| Formula | Case | Functional | Remark | ΔE_B(Ti 2p3/2) relative to the substrate line [eV] |
|---|---|---|---|---|
| clean (100)-oriented TiN surface | surface Ti atom (bonded to 5 N, and to C of the adsorbate; 0.1 Å below the adsorbate-free surface's top heavy atom; one of 2 alike) beside intact adsorbed benzaldehyde, coverage 0.86 per nm² | RPBE ΔSCF on r2SCAN+rVV10 geometries | its lab check passed, but had no case like this | 0.12 |